Computed values

Q: What does DFT-HSE06 give for Hf3S (R-3c)?
A: The formation enthalpy is -0.7 eV/atom.

Q: What does PET-MAD-S 1.6 (machine-learned potential) give for AgLa2Y (I-4m2, tetragonal)?
A: The volume per atom is 29 Å³ per atom.